Calculated properties

crystal, system, theory, remark, result
a-SiO2 with 4.1 OH/nm², "reaction O-SiCl3* + H2O → O-SiCl2(OH)* + HCl (co-reactant's ligand exchange; following O-H* + SiCl4 → O-SiCl3* + HCl; the grafted Si is bonded to one O of the surface), 1.45 nm² cell", r2SCAN+rVV10, one patch of a glass that a learned potential made, "ZPE correction to the activation barrier, relative to the adsorbed state -0.06 eV; ZPE(TS) − ZPE(separated reactants) 0.02 eV; ZPE correction to the adsorption energy of the unreacted adsorbed state 0.09 eV; ZPE correction to the reaction energy, separated reactants → separated products -0.04 eV"
otherwise clean Si(001)-2×1, "reaction SnH2* → SnH* + H* (decomposition of an adsorbed fragment; the group's H moves to a surface Si atom that is bonded to its site) bridging neighbouring atoms of two dimers in one row (Si and Si), 2.36 nm² cell", r2SCAN+rVV10, -, change in activation barrier due to zero-point energy -0.05 eV